Simulation summary

With PBEsol, we obtain for NbTa3O8 in P4/mmm (remark: doubtful) a density of states within about 0.4 eV of the Fermi energy of 0.864 states/eV per atom.

Calculations on HfZrTa2Te8 in P2/m (uniaxial [010] strain of +1.2%) with PBE+D3(BJ) yield a theoretical energy band gap of 0.00 eV.

With HSE06@PBE, we obtain for RbNbO3 in Amm2 (same cell size and shape as KNbO3) a theoretical smallest valence-to-conduction band gap at the same k-point of 4.423 eV.

Calculations on B2 RhFe in Pm-3m with RPBE yield a density of states within about 0.2 eV of the Fermi energy of 1.020 states/eV per atom, an average band velocity magnitude at E_F of 2.889 10⁵ m/s, a spin polarization near the Fermi level of -81.87 % and a largest local magnetic moment (spin contribution) of 3.275 μ_B. When RhFe (Pm-3m) is measured, the ordered moment is 3.1 μB (ordered, for Fe, ferromagnetic phase, approximate).

Calculations on ErTb2CoGe2 in Pnma with PBE yield a formation energy per atom of -0.72 eV per atom.

With r2SCAN, we obtain for HgTe in P63/mmc (remark: doubtful) a unit cell dimension a of 4.814 Å and a length of lattice vector c of 7.271 Å.

Calculations on RuCo3Ni in R3m with LDA yield a density of states within about 0.2 eV of the Fermi energy of 1.359 states/eV per atom, a spin polarization near the Fermi level of -37.30 % and a largest local magnetic moment (spin contribution) of 1.631 μ_B.

Calculations on W3Ti in R-3m (on the lattice of W3Mo) with PBEsol (remark: doubtful) yield a Drude ħω_p (rms average over x, y and z) of 6.624 eV and a Drude ħω_p (c-axis component) of 6.968 eV.